Computed values

## WMoSeSTe2 [P3m1], (0001)-plane biaxial strain: +3%
rev-vdW-DF2 results
ΔE vs. the undeformed cell: 22.11 meV atom⁻¹
direction-averaged in-plane stress σip (positive for tension): 5.173 GPa